{"compound": "gaseous NiO(OH)⁺", "system": "quintet, cation of: hydroxooxonickel", "method": "ωB97X-D3(BJ)", "remark": "a ground state's spin is unsure", "distance from the Ni centre to the nearest ligand O atom [Å]": 1.728, "longest centre–ligand distance r_max(Ni–O) [Å]": 1.745, "angle O-Ni-O [degrees]": 152}
{"compound": "gaseous Ni(OAc)2⁻", "system": "doublet, anion of: bis(acetato)nickel", "method": "ωB97X-D3(BJ)", "distance from the Ni centre to the nearest ligand O atom [Å]": 2.135, "longest centre–ligand distance r_max(Ni–O) [Å]": 2.166, "smallest ∠(O–Ni–O) [degrees]": 62, "maximum O–Ni–O valence angle [degrees]": 180}